DFT results

diamond cubic Si (Fd-3m), B_{Si}–V_{Si} complex, charge -1, spin 1, about C3v symmetry, nucleus: B with 3 Si at 2.04 Å, part of the defect, 4.16 Å from the atom with the most spin by HSE06 hybrid DFT => nuclear quadrupole coupling constant of ¹¹B 4.33 MHz, η 0.00, spin-up minus spin-down electron count in the atom's Voronoi cell -0.006 electrons, integrated p spin density inside the atomic PAW sphere -0.001 electrons
cubic BN, C_{N} center, charge 0, spin 1/2, about C3v symmetry, nucleus: B with 4 N at 1.56 to 1.57 Å, 2.91 Å from the atom with the most spin, mean of 3 alike by HSE06 hybrid DFT => nuclear quadrupole coupling constant of ¹¹B 0.08 MHz, spin-up minus spin-down electron count in the atom's Voronoi cell -0.002 electrons, atomic s spin population ρs (PAW sphere) -0.001 electrons, integrated p spin density inside the atomic PAW sphere -0.002 electrons